First-principles data

crystal & system & method & remark & initial-state B 1s binding-energy shift from the perfect crystal (mean over 4 atoms 1.9 Å from the defect's centre) [eV] \\
\hline
zinc-blende boron nitride & vacancy on the nitrogen sublattice (V_N), charge state +3 & r²SCAN & such values missed their lab check, which had only other elements & 2.60 \\